Computed values

| Crystal | Space group | System | Theory | Remark | Result |
|---|---|---|---|---|---|
| Hhfac adsorbed on Ir(111) | - | Hhfac: hexafluoroacetylacetone (enol) | rev-vdW-DF2 | - | closest O(ads)–Ir(surf) contact 2.05 Å; closest C(ads)–Ir(surf) contact 2.13 Å; longest O-C bond length in the adsorbate 1.41 Å; r_max(C–C), adsorbate-internal bonds 1.53 Å; longest C-F bond length in the adsorbate 1.36 Å |
| bcc Nb | - | - | RPBE | not checked against measurements | Drude plasma frequency squared, (ħω_p,D)² 79.5 eV² |
| C₂H₂(ads) → CHC(ads) + H(ads) on Rh(111) at a CH₃C precoverage of 4.0 nm⁻² | - | slab area 1.01 × 10⁻¹⁴ cm² per cell | RPBE//rev-vdW-DF2 | - | forward barrier Ea,fwd, referenced to the adsorbed reactant 1.05 eV; transition-state energy relative to the separately adsorbed products 0.70 eV; ETS(covered) − ETS(clean), both relative to the gas phase 0.26 eV |
| gaseous Ni(EtCp)2 | - | - | PW6B95-D3(BJ)//ωB97X-D3(BJ) | the singlet is spin-contaminated, so the true gap may be twice this | spin-state splitting (singlet minus triplet) 38.4 kJ/mol |
| H interstitial in 2:1:1 (In:Ga:Zn) amorphous In-Ga-Zn oxide | - | S7 (171-atom structural model) | DD-PBE0 + transition-state theory with r²SCAN prefactors | a learned potential made the glass; the activation energy is too high, to judge by measurements | base-10 logarithm of the defect diffusivity in cm²/s at 100 °C in the +1 charge state -16.8; base-10 logarithm of the defect diffusivity in cm²/s at 200 °C in the +1 charge state -13.4; base-10 logarithm of the defect diffusivity in cm²/s at 300 °C in the +1 charge state -11.2; base-10 logarithm of the defect diffusivity in cm²/s at 400 °C in the +1 charge state -9.7 |
| electron-induced heterolytic cleavage ReBr₄ → ReBr₃⁺ + Br⁻ in the gas phase | - | - | PBE0-D3(BJ)//ωB97X-D3(BJ) | not checked against measurements | thermodynamic threshold (T = 0 K) 7.42 eV |
| monoclinic HfO₂ | P2₁/c | C-on-O substitution, charge +1, spin 1/2, on the O site with 3 Hf at a mean 2.08 Å, about C1 symmetry, nucleus: Hf with 7 O at 2.04 to 2.24 Å, 3.14 Å from the atom with the most spin | DD-PBE0 on HSE06 geometries | - | Voronoi spin population of the atom 0.010 electrons |
| loss of one H atom from adsorbed AlH(CH₃)F to the surface, forming Al(CH₃)F* and H*, on Al-terminated Al₃Ta(110) | - | - | r²SCAN+rVV10//rev-vdW-DF2 | the same calculation in rev-vdW-DF2 missed its lab check; the top lies below the separated reactants or products | forward barrier Ea,fwd, referenced to the adsorbed reactant 0.69 eV; apparent activation energy relative to the gas-phase reactant -1.63 eV |
| gaseous ScCp | - | name: (cyclopentadienyl)scandium | CCSD(T)//ωB97X-D3(BJ) | not checked against measurements | vertical ionization potential 5.58 eV; IP_ad 5.51 eV; electron affinity (vertical) 0.77 eV; adiabatic electron affinity 0.82 eV; anion VDE 0.85 eV |
| unsupported (111) nanosheet comprising 2 cationic layers of orthorhombic Pca21-ZrO₂ | - | bulk polarization along c, pristine surfaces | PBEsol on r²SCAN+rVV10 geometries | not checked against measurements | energy of the parent bulk crystal relative to the bulk monoclinic (P21/c) phase 52.3 meV per cation; vacuum level difference between the polar faces (positive minus negative) -0.32 eV |
| Si–N bond cleavage in Si(NHSiH₃)₂F-NHSiH₃ (a silicon nitride cluster model) by HF₂⁻ with NH₄⁺ in aqueous solution | - | microsolvated by 3 additional H2O, c(preassociated etchant) = 1 mol/L, associative path | LC-ωPBE-D3(BJ)/SMD//B3LYP-D4 | this method missed its lab check | ΔG of the product complex vs. separated reactants (25 °C) -29.8 kJ/mol |
| porous methylated silica glass (SiCOH) containing two CH3 groups per three Si (modeled by Si₂₇C₁₈O₄₅H₅₄) | - | reaction Si-O + HF → Si-F + H-O of one molecule with one Si-O bond, selected typical bond: 1.63 Å, target Si coordination: 3 O and 1 C, leaving O coordination: 2 Si, bond angle at that O: 133°, reported for the transition state | r²SCAN+rVV10 | the glass is a bond-switching model | attacked-Si Bader charge 3.14 e; Bader charge on the leaving O atom -1.57 e; q_Bader(F of the molecule) -0.81 e; Bader charge of the transferred hydrogen 0.69 e |
| clean TiN (100) facet | - | reaction RuO4 → RuO3* + O* at a full inhibitor layer of pyridine (bound by pyridine → C5H4N* + ½ H2; 4.5 per nm²), at a gas pressure of 10 Pa, in a 1.78 nm² simulation cell | transition-state theory on r²SCAN+rVV10 | not checked against measurements; from a constrained structure, not a true saddle; its electronic state is in doubt; other bonds change too; the adsorbed precursor is ionized, so this holds only at about one per cell; with estimated vibrations | log10(r_net / s⁻¹) per site at 150 °C, competing reactions neglected 4.3; log10(r_net / s⁻¹) per site at 250 °C, competing reactions neglected 4.3; log10(r_net / s⁻¹) per site at 350 °C, competing reactions neglected 4.2 |
| Si–Si bond cleavage by aqueous HF₂⁻ at the (111)-like Si(OH)-Si corner site of the H-terminated Si10 cage cluster | - | 1 M etchant, 3 more waters treated explicitly, associative channel | ωB97M-V/C-PCM//B3LYP-D4 | this method missed its lab check | Gibbs free energy barrier at 25 °C (largest rise from the reactants or any preceding minimum) 75.1 kJ/mol; base-10 logarithm of the per-bond Eyring rate in s⁻¹ at 25 °C and an etchant concentration of 1 mol L⁻¹ -0.4 |
| loss of one H atom from adsorbed N(CH₃)₃ to the surface, forming CH₃N(CH₂)CH₃* and H*, on Al-terminated Al₃Ti(110) | - | - | harmonic transition-state theory on rev-vdW-DF2 | this method missed its lab check on barriers; a lower minimum than the products' lies just after the saddle | log10 of the reverse rate coefficient in s⁻¹ per surface site at 300 °C, for unit coverages of the reacting species 2.4 |
| Si(100)-(2×1), with one OH and one H on each dimer, and every OH on the same side of the row | - | etch step (*Si)2(*SiH)Si(OH) + HF(g) + H2O(g) → (*Si)(*SiH)SiF(OH) + *SiH + H2O(g) (HF breaking the Si-Si back bond, with H2O as the proton's relay), 1.18 nm² cell | transition-state theory on rev-vdW-DF2//r²SCAN+rVV10 | r2SCAN+rVV10 missed its lab check on barriers; a higher saddle may lie on the way | base-10 logarithm of the forward rate constant in s⁻¹ at 25 °C, with the adsorbed state as the initial state -18.4; base-10 logarithm of the forward rate constant in s⁻¹ at 250 °C, with the adsorbed state as the initial state -5.2; base-10 logarithm of the forward rate constant in s⁻¹ at 600 °C, with the adsorbed state as the initial state 1.8 |